{"compound": "CuCoS2", "space_group": "R-3m, no. 166", "method": "DFT-r2SCAN", "conduction-band effective mass [m₀]": 0.47}